Within r²SCAN, a (010)-oriented surface of Au4Cu2Zn3 (space group C2/m) (3.8 Å film) is found to have a mean nearest-neighbor separation of 2.539 Å, a film thickness (nucleus to nucleus) of 2.966 Å and a min. internuclear distance of 2.432 Å.

Substitutional Sb on the Si site (site 1 of 3) in Y2PtNi3Si4 (space group P-4m2) (1 in 16) was studied in r²SCAN, where its a-axis length equals 3.997 Å, its length of lattice vector c equals 9.667 Å, its avg. dopant–NN distance (4 neighbors) equals 2.425 Å and its ΔV_atom/V_atom equals 1.785 %.

Within r²SCAN, substitutional Co on the Al site (next to 8 Al and 4 Mn) in Mn5Al8 (space group R3m) (1 in 16) (remark: doubtful: the cell isn't fully relaxed) is found to have a ΔE_sub of -0.50 eV.

A (11-20)-oriented surface of LaYBiTe (space group R3m) (9.0 Å film) was studied in PET-MAD-S 1.6 (machine-learned potential), where its surface formation energy equals 0.88 J/m^2.

Within HSE, Ba2Ga3Si (space group P-6m2) is found to have a N(E) within ~0.4 eV of E_F of 0.442 states/eV per atom.

A (100)-oriented surface of Ag2InBS4 (space group I-4) (13.9 Å film) was studied in r2SCAN+D4, where its CBM depth below vacuum equals 3.62 eV.

NaAgC2 (space group P4/mmm) was studied in GGA-PBEsol, where its bulk modulus equals 43 GPa.

TiTa2Si5Ge (space group C2) was studied in PET-MAD-S 1.6 (machine-learned potential), where its G_VRH equals 126.6 GPa, its VRH Young's modulus equals 296.9 GPa, its highest zone-center phonon frequency of the computed cell equals 372.1 1/cm, its ΔH_mix relative to TiTa2Ge6 (C222) and TiTa2Si6 (C222) equals 6.760 meV per atom, its isotropic Poisson ratio (VRH) equals 0.172 and its longitudinal acoustic velocity (polycrystalline average) equals 6.331 km/s.

A (110)-oriented surface of Sc3Ru2Ni (space group P4/mmm) (4.5 Å film) was studied in r²SCAN, where its mean nearest-neighbor separation equals 2.575 Å, its film thickness (nucleus to nucleus) equals 2.359 Å and its min. internuclear distance equals 2.540 Å.

Within OFR2, NiAs-type TiSe is found to have a N(E) within ~0.4 eV of E_F of 0.699 states/eV per atom.

Within HSE, BeCd2SeTe2 (space group Imm2) is found to have a theoretical bandgap energy of 1.70 eV.

Within DFT-LDA, a neutral In interstitial in In4Ga2AlP7 (space group Cm) (42-atom cell, from the pure elements) (remark: doubtful: it includes the strain energy of another functional's geometry) is found to have a ΔE_f of 3.30 eV.

Mn9Si2Ge (space group P-3m1) was studied in HSE (remark: doubtful), where its formation enthalpy equals 0.05 eV/atom.

Within HSE, Au4InPbSb2 (space group Fmmm) is found to have an atomic volume of 23.7 A^3/atom.

Substitutional Ca on the In site in rocksalt InSe (1 in 16) was studied in OFR2, where its N(E) within ~0.4 eV of E_F equals 0.422 states/eV per atom.

The (100) surface of ScZr2Co (space group Pnma) (15.4 Å film) was studied in r²SCAN, where its theoretical bandgap energy equals 0.00 eV.